Calculated properties

Crystal; Symmetry; Method; Remark; Highest-frequency Γ mode without LO–TO splitting [cm^-1]
BaSr2Hf2O7; I4/mmm; DFT-r2SCAN; without LO-TO splitting; 685
Mg2ZnF6; P-3m1; DFT-r2SCAN; without LO-TO splitting; 585
Ba3SnTe4; P4/mmm; r2SCAN+rVV10; "has imaginary modes; without LO-TO splitting"; 135
NbOBr2; C2; r2SCAN+rVV10; without LO-TO splitting; 509
LaB2O4Cl; P-1; DFT-r2SCAN; without LO-TO splitting; 1462
Fe3TiSn2(PO4)6; R3; r2SCAN+U; without LO-TO splitting; 1212
α-P3N5; C2/c; DFT-r2SCAN; without LO-TO splitting; 1406
K2Pd(CN)4; P21/c; DFT-r2SCAN; without LO-TO splitting; 2213